First-principles data

According to DFT-PBEsol, a two-dimensional (2D) nanosheet of monoclinic PdTaNbS6 (Cm) (layer count 1) has a calculated electronic band gap of 0.00 eV.

At the DFT-r2SCAN level, a two-dimensional (2D) nanosheet of alpha-germanium monosulfide (thickness of 2 layers) shows a m_e* of 1.26 m_0.

According to optB88-vdW, the (001) B1 indium nitride surface (9.3 Å thick) has a density of states N(E) averaged over approximately E_F ± 0.2 eV of 0.270 states/eV per atom.

According to DFT (LDA), a neutral vacancy on the Sc sublattice in rhombohedral scandium aluminate (ScAlO3) (R3c) (40-atom supercell, elemental reference states) (remark: doubtful: it includes the strain energy of another functional's geometry) has an E_f of 13.70 eV.